First-principles data

r2SCAN+rVV10 run on Ge4SSe3 (P-1), chlorine on the selenium site, an ordered alloy, on the 2i site with 3 Ge neighbours at a mean 2.56 Å finished: closest chlorine–germanium distance, charge state +1 = 2.51 Å, Δr(Cl) from the lattice site, q = +1 = 0.18 Å, closest chlorine–germanium distance, charge state -1 = 2.40 Å, Δr(Cl) from the lattice site, q = -1 = 0.23 Å
DD-RSH-CAM run on cristobalite-like GeSe2 (I-42d), chlorine on the selenium site finished: closest chlorine–germanium distance, charge state +1 = 2.39 Å, Δr(Cl) from the lattice site, q = +1 = 0.35 Å, closest chlorine–germanium distance, charge state 0 = 2.18 Å, Δr(Cl) from the lattice site, q = 0 = 0.55 Å, closest chlorine–germanium distance, charge state -1 = 2.15 Å, Δr(Cl) from the lattice site, q = -1 = 0.95 Å
r²SCAN run on diamond-cubic Ge (Fd-3m), Cl on Ge's site (remark: this charge state isn't settled) finished: closest chlorine–germanium distance, charge state -2 = 2.40 Å, Δr(Cl) from the lattice site, q = -2 = 1.44 Å
HSE06 run on rhombohedral GeTe, chlorine interstitial defect (remark: the guest may have taken a host atom's site) finished: closest chlorine–germanium distance, charge state -1 = 2.30 Å